Computed values

Formula & Space group & Theory & Result \\
\hline
Sr3CoON2 & P4/mmm & r2SCAN & electron eff. mass (ab plane) 3.8 m_0 \\
Na6PbI8 & Fm-3m & r2SCAN+rVV10 & shortest Na–I bond length 3.20 Å; shortest Pb–I bond length 3.23 Å \\
tetragonal Mg2Rh4InGe & No. 123 & r2SCAN & Fermi-level density of states 0.20 per eV per atom \\
tetragonal CaCuGa5 & No. 123 & r2SCAN & EFG tensor eigenvalue Vzz for Ca 0.25 ×10²¹ V/m²; quadrupole asymmetry parameter for calcium 0.00; Ca quadrupolar coupling constant CQ (absolute value) 0.244 MHz; Ca NQR frequency ν_NQR (highest line) 0.052 MHz; EFG tensor eigenvalue Vzz for Cu -0.32 ×10²¹ V/m²; quadrupole asymmetry parameter for copper 0.00 \\
monoclinic AgInI2 & No. 12 & r2SCAN+rVV10 shifted to the HSE06 gap & computed absorption threshold measured from the band-gap energy 0.08 eV; direct optical absorption onset E_onset at 10 μm⁻¹ 3.04 eV; absorption coefficient at 589 nm from direct transitions 0.00 per μm; ideal solar cell efficiency for a 0.5 μm thick absorber with direct absorption only 13.7 % \\
C10H7Cl2NO & P-1 & r2SCAN+rVV10 & average Bader volume of C 9.2 Å^3; average Bader volume of H 6.3 Å^3; average Bader volume of O 13.8 Å^3; average Bader volume of N 15.1 Å^3; average Bader volume of Cl 29.4 Å^3 \\
Sr2VMoO6 & Pmmm & r2SCAN+U & average Bader volume of Sr 15.8 Å^3; average Bader volume of V 7.1 Å^3; average Bader volume of Mo 9.4 Å^3; average Bader volume of O 12.4 Å^3 \\
monoclinic RbNbCl6 & No. 15 & r2SCAN+rVV10 & V/N 27 A^3/atom \\